Computed values

According to r2SCAN molecular dynamics, the recoil ejection of SiH from the surface of (100)-oriented Si slab with a 2×1 reconstruction and every dimer atom singly terminated by H (kick 25° from the outward normal at a random open azimuth to the group SiH as a whole, which has 3 Si-Si bonds to the surface and whose Si lies 1.39 Å below the highest atom, 1.18 nm² cell at 0 K, one trajectory after a recoil of 9.44 eV) has a net spin moment inside the atomic spheres of the SiH at 124.85 fs of 0.24 μB, a net spin moment inside the atomic spheres of the SiH at 175.49 fs of 0.28 μB and a net spin moment inside the atomic spheres of the SiH at 232.69 fs of 0.28 μB.